Computed values

compound; symmetry; system; theory; result
Ta2WMoP4; Cm; -; PBE; electronic density of states near the Fermi level (within about 0.4 eV) 0.407 states/eV per atom
alumotantite (aluminium tantalate); -; (010) surface, t_film = 5.6 Å; PBEsol; "mean NN distance 1.801 Å; vertical distance between the film's topmost and bottommost nuclei 4.388 Å; shortest interatomic contact 1.764 Å"
rhombohedral ordered In0.5Al1.5O3; R3; neutral Li_i defect, relative to the pure elements, supercell of 40 atoms; PBEsol; defect formation energy 1.03 eV
Ni2MgSn; Fm-3m; (110) surface, 8.6 Å film; PBE; electronic density of states near the Fermi level (within about 0.2 eV) 0.566 states/eV per atom